Crystal	Symmetry	Theory	Remark	E_mix (ref. Al2Se3 and Al2S3, both P3m1) [meV atom⁻¹]
Al2Se2S	Cm	LDA	doubtful: it includes the strain energy of another functional's geometry	5.552
monoclinic Al4S5Se	Cm	r2SCAN0	doubtful: it includes the strain energy of another functional's geometry	1.138